Calculated properties

We ran LAK on r²SCAN geometries on an O atom (bonded to 1 In and 2 Ga; 2.63 Å from the defect) at interstitial H (charge -1; as H on metal; nearest metals Zn at 1.6 Å, Zn at 1.8 Å, Ga at 2.6 Å, Zn at 2.7 Å and In at 3.2 Å) in amorphous InGaZnO4 (remark: such values missed their lab check; a learned potential made the glass; usually not the lowest form at this charge) and found that its electric quadrupole coupling constant C_Q of the O-17 nucleus is 6.01 MHz.
We ran ωB97M-V//r²SCAN+rVV10 on the reaction O-[C3H9Si]* + Ta(NMe2)5 → O-Ta(NMe2)4* + [C3H9Si]NMe2 (Ta(NMe2)5 = pentakis(dimethylamido)tantalum) at a full inhibitor layer of (dimethylamino)trimethylsilane (bound by SiMe3(NMe2) + H* → SiC3H9* + C2H7N; 2.8 per nm²), less one molecule per cell, on amorphous SiO2 with 4.1 OH per nm² (1.45 nm² cell) (remark: not checked against measurements; one patch of a glass that a learned potential made; the slab has a lower form) and found that its reaction energy to the adsorbed products, relative to the separated reactants is -0.72 eV and its energy of the separated products relative to the separated reactants is -0.15 eV.